Calculated properties

When trigonal Zr₂WSe₇ (P3̄m1, No. 164) is calculated with r²SCAN+rVV10 (remark: the magnetic order is undecided), the largest atomic moment is 0.18 μB, the magnetisation is 0.02 T, the size of the spin polarisation at Fermi level is 3 % and the lead of parallel spins over the best other order is 0.0 meV per magnetic atom.
When monoclinic Ti₂SeS₂ (P2₁, No. 4) is calculated with r²SCAN+rVV10 (remark: the magnetic order is undecided), the largest atomic moment is 0.32 μB, the magnetisation is 0.00 T, the size of the spin polarisation at Fermi level is 0.00 % and the lead of parallel spins over the best other order is -2 meV per magnetic atom.
We ran r²SCAN+rVV10 on half-Heusler TiPtSb and found that its largest atomic moment is 0.85 μB, its magnetisation is 0.19 T, its size of the spin polarisation at Fermi level is 98 % and its lead of parallel spins over the best other order is 42.4 meV per magnetic atom.
When orthorhombic ZrTiVO₆ (Pca2₁, No. 29) is calculated with r²SCAN+U (remark: the magnetic order is undecided), the largest atomic moment is 0.77 μB.